Calculated properties

## a free-standing (001) film of 6 cation layers cut from polar orthorhombic (Pca21) ZrO2, polar axis c, with 1 × (O²⁻ added on the positive face and O²⁻ taken off on the negative face) per 27 Å² cell, faces named by its polarization as cut
LDA on r2SCAN+rVV10 geometries results
remark: not checked against measurements
parent-crystal ΔE vs. bulk monoclinic (P21/c): 40.1 meV per cation

## Si(100)-(2×1) surface made up of H–Si–Si–NH₂ dimers with all NH₂ groups on one side of the row, band of the Si-H stretch of SiH bonded to three Si (2 modes per cell) at the reacting site before the step N-H* + MoO2Cl2 → N-MoO2Cl* + HCl, cell area 1.2 nm²
rev-vdW-DF2 results
mean length of the bonds involved in the stretch: 1.511 Å

## gas-phase dissociation MeCN → CH2CN + H, parent molecule: acetonitrile
B2GP-PLYP-D3(BJ)//ωB97X-D3(BJ) results
remark: not checked against measurements
D_0: 4.04 eV

## amorphous SiO₂ with 4.1 F atoms/nm², reacted butanal (inserted into a surface Si-O bond), adsorbate coverage of 0.69 per nm²
r2SCAN on r2SCAN+rVV10 geometries results
remark: one small patch, and a learned potential made the glass; the surface is metastable, as it has a lower form; other products may be lower
E_vac(with adsorbate) − E_vac(without adsorbate): -0.33 eV

## otherwise H-terminated Si(001)-(2×1), reaction SiH2Cl2(g) → SiH2Cl* + Cl* (dissociative adsorption; SiH2Cl goes to the As atom and Cl to the Si atom) at the two atoms of one dimer (bare Si and bare As), 2.36 nm² surface cell
transition-state theory on r2SCAN+rVV10 results
remark: this method missed its lab check on barriers; a barrierless path may exist; a lower path may exist
log10 of the reaction rate per free site in s⁻¹ from the gas at 1 Torr and 400 °C: -2.0
log10 of the reaction rate per free site in s⁻¹ from the gas at 1 Torr and 600 °C: -1.2
log10 of the reaction rate per free site in s⁻¹ from the gas at 1 Torr and 800 °C: -0.6
log10 of the reaction rate per free site in s⁻¹ from the gas at 1 Torr and 1000 °C: -0.2
log10 of the rate coefficient in s⁻¹ for crossing the barrier out of the adsorbed state at 400 °C: 7.0
log10 of the rate coefficient in s⁻¹ for crossing the barrier out of the adsorbed state at 600 °C: 8.1

## CH₃NC(CH₃)NCH₂/ScSi(010) (Sc/Si-terminated, axis convention c < a < b)
rev-vdW-DF2 results
remark: the program warned about an electronic state
minimum adsorbate–surface C–Sc distance: 2.43 Å
minimum adsorbate–surface N–Sc distance: 2.12 Å
maximum C–N bond distance in the adsorbate: 1.46 Å
adsorbate C–C bond length: 1.51 Å

## antipolar orthorhombic (Pbca) ZrO2 with Al on 6.25% of the cation sites, Ce on 3.12% of the cation sites and compensating vacancies on 1.56% of the O sites, stress-free, one quasi-random Zr29Al2CeO63 cell
HSE06 on r2SCAN+rVV10 geometries results
remark: not checked against measurements
highest occupied level relative to that of the polar Pca2_1 phase, aligned at the anions: -0.03 eV
CBM relative to the polar Pca21 phase's CBM, anion-aligned: 0.29 eV

## RuOCl → RuO + Cl (gas phase)
ωB97M-V//ωB97X-D3(BJ) results
remark: not checked against measurements; a ground state's spin is unsure
D_0: 3.66 eV

## 3C-SiC [F-43m], Zn on C's site, charge +4, Zn relaxed off the site, like an interstitial beside a vacancy, no free-carrier scattering, 1e20 defects/cm³
r2SCAN + T-matrix and Boltzmann transport results
remark: this method missed its lab check on dopants that give free carriers; the defect's scattering is probably a little low
mean phonon relaxation rate due to defect scattering at 2 THz: 1.1 ns⁻¹
mean phonon relaxation rate due to defect scattering at 3 THz: 43 ns⁻¹
mean phonon relaxation rate due to defect scattering at 4 THz: 120 ns⁻¹
mean phonon relaxation rate due to defect scattering at 6 THz: 110 ns⁻¹
mean phonon relaxation rate due to defect scattering at 8 THz: 190 ns⁻¹
mean phonon relaxation rate due to defect scattering at 12 THz: 140 ns⁻¹

## amorphous InGaZnO4 (cooled at 270 K/ps), Zn atom (bonded to 5 O; 3.81 Å from the defect) at an O vacancy holding one H (charge +1; as H on metal; the missing O was bonded to 2 In and 2 Ga; nearest metals Ga at 1.8 Å, In at 2.1 Å, Ga at 2.3 Å, In at 2.5 Å and In at 3.6 Å)
DFT-r2SCAN results
remark: not checked against measurements; a learned potential made the glass; without the cell's charged background, about 0.2 eV higher per unit of positive charge; with the core hole its sign may differ
initial-state contribution to the Zn 1s binding energy shift from the average over Zn atoms in the defect-free film: 0.20 eV
initial-state Zn 1s core-level shift (CLS) from the same atom's binding energy in the pristine structure: 0.31 eV

## monoclinic HfO2 [P21/c], interstitial Ir, charge -1
DFT-r2SCAN results
Bader charge of one O atom 2.0 Å from the defect center: -1.17 e
Bader charge of one O atom 2.1 Å from the defect center: -1.30 e
Bader charge of one O atom 2.3 Å from the defect center: -1.25 e
Bader charge of one O atom 2.5 Å from the defect center: -1.33 e
average net Bader charge of 2 hafnium atoms at a distance of 2.6 Å from the defect centre: 2.52 e
average net Bader charge of 2 hafnium atoms at a distance of 2.7 Å from the defect centre: 2.54 e

## CH3F adsorbed on fluorinated α-Al2O3(0001), with 15.3 bridging F per nm², coverage 0.73 per nm², intact
r2SCAN+rVV10 results
distortion energy of the surface on adsorption: 0.01 eV
deformation energy of the adsorbate: 0.00 eV
interaction energy of adsorbate and substrate frozen in their adsorbed geometries: -0.22 eV
dispersion component of the adsorption energy from the nonlocal correlation functional: -0.11 eV
change in vibrational zero-point energy (ZPE) due to adsorption: 0.03 eV
maximum adsorbate vibrational wavenumber (harmonic approximation): 3120 1/cm

## ditungsten nitride (W₂N) [I4₁/amd], random distribution of O on the N sublattice, defect-to-lattice-site ratio 6.2:100, corresponding to 19% of the nitrogen positions
r2SCAN on PBEsol geometries results
electronic density of states at the Fermi energy, N(EF): 0.54 states/(eV atom)

## WF₆ on Ir(111) bearing a (2×2) quarter layer of O at fcc sites, adsorbed without dissociation, 0.98/nm²
rev-vdW-DF2 results
remark: not checked against measurements; partly dissociated, with a bond stretched by over 18%; a bond of the surface opens
E_ads (negative for stable adsorption): -0.53 eV

## MoO(CH2CHCH2) adsorbed on Mo(321)
r2SCAN+rVV10//rev-vdW-DF2 results
remark: the same calculation in rev-vdW-DF2 missed its lab check
formation energy taking Mo(s), CH₄(g), H₂O(g) and H₂(g) as the reference states: -0.08 eV

## TiN (100), bare, bis(tert-butylimido)bis(dimethylamido)molybdenum adsorbed on a full inhibitor layer of butylphosphonic acid (bound by BuPO3H2 → PC4H10O3* + ½ H2; 5.6 per nm²), less one molecule per cell,, 1.78 nm² supercell
r2SCAN+rVV10 results
d_min(H_molecule–H_inhibitor): 2.30 Å
height of the precursor's Mo relative to the undisturbed layer's topmost non-H atom: 3.5 Å
Bader net charge of the adsorbate: 0.01 e

## carbon (C) [Fd3̄m], Cl at a substitutional site, 1E20 defects/cc, defect charge +1, free-carrier scattering off
PBEsol (partly with r2SCAN force constants) + T-matrix and Boltzmann transport results
remark: the same calculation in r2SCAN missed its lab check on dopants that give free carriers; from a small supercell, whose images affect the defect strongly; the force constants are rough
average phonon-defect scattering rate at 4 THz due to the mass difference only: 0.19 ns⁻¹
average phonon-defect scattering rate at 6 THz due to the mass difference only: 1.2 ns⁻¹
average phonon-defect scattering rate at 8 THz due to the mass difference only: 5.5 ns⁻¹
average phonon-defect scattering rate at 12 THz due to the mass difference only: 94 ns⁻¹
average phonon-defect scattering rate at 16 THz due to the mass difference only: 120 ns⁻¹
average phonon-defect scattering rate at 24 THz due to the mass difference only: 67 ns⁻¹

## bare Ru(0001) slab, bis(diethylamino)silane adsorbed on a full inhibitor layer of aniline (bound by aniline → C6H6N* + ½ H2; 1.9 per nm²), 1.57 nm² supercell
r2SCAN+rVV10 results
remark: not checked against measurements
adsorption energy of the intact molecule, negative when bound: -2.42 eV

## wurtzite gallium nitride [P6₃mc], substitutional Sb on the Ga site, defect charge of 0
DFT-r2SCAN results
remark: such values missed their lab check, which had only other elements
mean Ga 2p BE shift vs. defect-free bulk in the initial-state approximation (3 atoms 3.2 Å from the defect centre, lower-valued of 2 groups at this distance): -0.15 eV
average initial-state Ga 2p core-level shift (CLS, binding-energy scale) from pristine bulk for 6 atoms in the shell 3.2 Å from the defect center, higher in value of the shell's 2 environments: 0.21 eV
ΔEB(Ga 2p) relative to the perfect crystal (initial state, mean of 2 atoms 3.4 Å from the defect centre): 0.11 eV
initial-state Ga 2p BE shift vs. pristine bulk (one atom, 4.9 Å from defect center): -0.42 eV

## Rh(EtCp) adsorbed on Rh(111) precovered with 4.0 N per nm², 1.01 nm² cell
rev-vdW-DF2 results
Bader charge on the adsorbate (net): 0.56 e
Δφ on adsorption: -1.50 eV
wavenumber of the stiffest harmonic adsorbate mode: 3152 1/cm

## reaction AsFBr(g) + e⁻ → AsBr⁺(g) + F⁻(g) + e⁻
PBE0-D3(BJ)//ωB97X-D3(BJ) results
remark: not checked against measurements
thermochemical threshold at 0 K: 9.79 eV

## ligand substitution [Ni(H₂O)₆]²⁺ + C₈H₄O₄²⁻ ⇄ [Ni(C₈H₄O₄)(H₂O)₅]⁰ + H₂O in aqueous medium, ligand, in any protonation state: phthalate
ωB97M-V/C-PCM//B3LYP-D4 with no outer waters results
remark: the same calculation in ωB97M-V/SMD missed its lab check
log K for binding at 25 °C: 20.6

## Cl-adsorbed Al(111) (θ = 1.2 Cl/nm², initially adsorbate-free surface), reaction 1/2 Cl2(g) → Cl(surface), 0.83 nm² surface cell
RPBE//r2SCAN+rVV10 results
remark: r2SCAN+rVV10 missed its lab check
cumulative average reaction energy up to this coverage, starting from zero: -1.87 eV

## amorphous TiO₂ with 4.1 OH/nm², reaction O-H* + HfI4 → O-HfI3* + HI, 1.46 nm² supercell
HSE06-D3(BJ)//r2SCAN+rVV10 results
remark: not checked against measurements; one patch of a glass that a learned potential made
reaction energy to the adsorbed products, relative to the separated reactants: -2.27 eV
reaction energy including product desorption, relative to the separated reactants: -1.63 eV
desorption energy of the gaseous by-product: 0.64 eV